First-principles data

CaYIn6 [P4/mmm], La substituting for Y, 1 in 4 | r2SCAN+SOC (remark: doubtful: it includes the strain energy of another functional's geometry) | substitution energy E_sub -0.16 eV
1T-niobium disulfide [P-3m1, #164], antimony incorporated on the sulfur sublattice (Sb(S)), 1 in 18 | SevenNet-l3i5 (machine-learned potential) (remark: doubtful: it includes the strain energy of another functional's geometry) | substitution energy E_sub 1.47 eV
Nb3Ir4Zn [P4/mmm, #123], ruthenium incorporated on the iridium sublattice (Ru(Ir)) (next to 4 Ir and 8 Nb), 1 in 16 | PBEsol | substitution energy E_sub 0.86 eV
ZnSnBi2 [I-42d, #122], lead incorporated on the tin sublattice (Pb(Sn)), 1 in 8 | LDA (remark: doubtful: it includes the strain energy of another functional's geometry) | substitution energy E_sub 0.23 eV
Sr2MgPd3Ge4 [C222, #21], barium incorporated on the strontium sublattice (Ba(Sr)), 1 in 6 | PET-MAD-S 1.6 (machine-learned potential) | substitution energy E_sub 0.19 eV
rock-salt ZrN [Fm-3m], Rh substituting for Zr, 1 in 16 | r2SCAN (remark: doubtful) | substitution energy E_sub 4.38 eV
IrPd3Ge2Si2 [Pm], Sn substituting for Ge (site 1 of 2), 1 in 8 | PBEsol | substitution energy E_sub 0.35 eV
InSbSe, tellurium incorporated on the antimony sublattice (Te(Sb)) (site 2 of 2) in a sheet, 1 in 12 | r2SCAN+rVV10 (remark: doubtful: it includes the strain energy of another functional's geometry) | substitution energy E_sub 0.72 eV
CuInSiTe4 [I-4, #82], cobalt incorporated on the copper sublattice (Co(Cu)), 1 in 5 | LDA (remark: doubtful: it includes the strain energy of another functional's geometry) | substitution energy E_sub 1.75 eV
Zr5Te6 [P-3m1], Nb substituting for Zr (site 1 of 4), 1 in 15 | WC (remark: doubtful: it includes the strain energy of another functional's geometry) | substitution energy E_sub 1.59 eV
TaNb2N3 [Imm2, #44], tungsten incorporated on the niobium sublattice (W(Nb)) (site 2 of 2), 1 in 8 | r2SCAN | substitution energy E_sub 1.85 eV
ruthenium (Ru), substitutional zirconium (Zr(Ru)), 1 in 36 | r2SCAN | substitution energy E_sub -0.24 eV